formula; space group; functional; remark; result
SrCuZn(PO4)2; P-1; r2SCAN shifted to the HSE06 gap; -; "energy at which direct absorption first reaches 1 per micrometre 4.27 eV; calculated absorption onset relative to the band gap 0.02 eV; energy at which direct absorption first reaches 10 per micrometre 5.32 eV; direct absorption coefficient at 589 nm 0.00 per μm; ideal solar cell efficiency for a 0.5 μm thick absorber with direct absorption only 0.0 %"
CuIBr; P21/c; r2SCAN+U+rVV10; -; "ε″ (interband, 3 eV) 0.76; ε″ (interband, 5 eV) 1.3"
Mg3NiPd2; P4/mmm; r²SCAN; -; "Ni-3d N(E_F) per eV per Ni atom 0.41; Pd-4d N(E_F) per eV per Pd atom 0.18"
Ba2Pd4ZnSb3; P-4m2; r²SCAN; -; "L* 74; a* coordinate in CIELAB color space 11; CIELAB yellow-blue coordinate b* 19; chroma (C*_ab) 22"
Sr2Au3Ga4Si; P-4m2; r²SCAN; -; "L* 81; a* coordinate in CIELAB color space 2; CIELAB yellow-blue coordinate b* 8; chroma (C*_ab) 8"
Fr3Bi2Cl9; P-3m1; HSE06; -; calculated E_g 3.9 eV
MnFeGe; Pnma; r²SCAN; -; "logarithmic volume derivative of the magnetic moment 0.59; bulk modulus 139 GPa"
Mn2FeNbO6; R3; GW (G0W0@r2SCAN); -; calculated E_g 2.2 eV
Ba3Mn2PuO9; P-3m1; r2SCAN+U; -; "magnetization 0.56 T; spin polarization P at the Fermi energy 100 %"
PdAuIn4; P4/mmm; r²SCAN; -; "absorption cross section per unit volume of a small sphere in water from 400 to 700 nm 13 μm²/μm³; absorption cross section per unit volume of a small sphere in water from 700 to 1350 nm 3.6 μm²/μm³"
Sc3As; Cmcm; r²SCAN; metallic, and in good metals electrons carry most of the heat; "K/G 1.58; longitudinal sound velocity 5.91 km s⁻¹; shear sound velocity 3.46 km s⁻¹; mean sound velocity v_m 3.84 km s⁻¹; T_Debye 411 K; κ_min 0.92 W/(m K)"
ZrTa2C; Cmmm; r²SCAN; -; "modulus of elasticity in shear 51.8 GPa; E-modulus 142 GPa; transverse contraction ratio 0.37; ρ 11.9 g cm⁻³; bulk modulus 188 GPa; universal anisotropy factor A_U 31"
Fe3ZnAl4; P4/mmm; r²SCAN; -; "reflectivity at 450 nm 54 %; reflectivity at 550 nm 52 %; reflectivity at 633 nm 53 %; reflectivity at 650 nm 53 %"
La2Ru3; Cmce; r²SCAN; -; "ε″ (interband, 3 eV) 22; ε″ (interband, 5 eV) 8.9"
MgZrNi2Bi2; I-42d; r²SCAN; -; calculated E_g 0.3 eV
Y4CuIn3; P4/mmm; r²SCAN; -; "mean atoms-in-molecules (AIM) basin volume for Y 18.1 Å3; mean atoms-in-molecules (AIM) basin volume for Cu 25.5 Å3; mean atoms-in-molecules (AIM) basin volume for In 34.3 Å3"